Calculated properties

Task: estimate the PBEsol result for trigonal KRbSnCl6 (P3m1, No. 156) (remark: doubtful: the cell and its end members may not have kept one structure).
Answer: energy of mixing from Rb2SnCl6 and K2SnCl6 in the P-3m1 structure -0.016 meV/atom